Simulation summary

r²SCAN+D4 predicts that BiAuSe (Pca2_1, #29) has a magnetic moment of 0.00 μB per atom.
r2SCAN predicts that MnSbO4 (P2_1/c, #14) has a shear modulus of 92 GPa and a Young's modulus of 240 GPa.